## wolframite-type ScNbO4, ε_biax = +2% in the (001) plane
GGA-PBEsol results
lowest optical-branch frequency at the BZ center (negative for an imaginary mode): 130.4 cm-1
ε_∞ (isotropic average): 5.439
long-wavelength index of refraction (isotropic average): 2.332

## BeCdGe2P4 [I-4, No. 82]
r²SCAN results
lowest optical-branch frequency at the BZ center (negative for an imaginary mode): 95.55 cm-1
orientation-averaged phonon thermal conductivity at 300 K: 20.60 W/mK
lattice contribution to the thermal conductivity normal to the c axis at 300 K: 21.23 W/mK
mean phonon thermal conductivity κ_ph at 300 K, excluding phonon-isotope scattering: 22.30 W/mK